Simulation summary

## AuCu2Sn3(11-20) in R-3, film thickness 7.3 Å
HSEsol results
WF: 4.31 eV